Simulation summary

Within DFT-r2SCAN, V2MnC in P6_3/mmc, #194 is found to have a largest atomic moment of 3.79 μB, a magnetisation of 0.00 T, a size of the spin polarisation at Fermi level of 0.00 % and a lead of parallel spins over the best other order of -44.4 meV per magnetic atom.

Within DFT-r2SCAN, Ca9Nb7O24 in P-1, #2 is found to have a largest atomic moment of 0.32 μB, a magnetisation of 0.02 T and a size of the spin polarisation at Fermi level of 41 %.

Within DFT-r2SCAN, Ti15MnC15H in R-3m, #166 is found to have a largest atomic moment of 2.53 μB, a magnetisation of 0.10 T, a size of the spin polarisation at Fermi level of 5 % and a lead of parallel spins over the best other order of 17 meV per magnetic atom.

Within DFT-r2SCAN, MnFe2Co in I4/mmm, #139 is found to have a largest atomic moment of 3.55 μB, a magnetisation of 0.69 T, a size of the spin polarisation at Fermi level of 34 % and a lead of parallel spins over the best other order of -36 meV per magnetic atom.

Within r²SCAN+rVV10, FeCuAsI in P2_1/c, #14 is found to have a largest atomic moment of 2.65 μB, a magnetisation of 0.00 T, a size of the spin polarisation at Fermi level of 0.00 % and a lead of parallel spins over the best other order of -121 meV per magnetic atom.

Within DFT-r2SCAN, Li2CoPt6Ga3 in I4/mmm, #139 is found to have a largest atomic moment of 2.08 μB, a magnetisation of 0.17 T, a size of the spin polarisation at Fermi level of 21 % and a lead of parallel spins over the best other order of 39 meV per magnetic atom.

Within r²SCAN+U, NiPtGeO5 in Cc (remark: the magnetic order is undecided) is found to have a largest atomic moment of 1.66 μB, a magnetisation of 0.00 T and a lead of parallel spins over the best other order of 0.0 meV per magnetic atom.

Within r²SCAN+rVV10, BiCr2I3 in C2/m, #12 is found to have a largest atomic moment of 3.72 μB, a magnetisation of 0.00 T, a size of the spin polarisation at Fermi level of 0.00 % and a lead of parallel spins over the best other order of -12.3 meV per magnetic atom.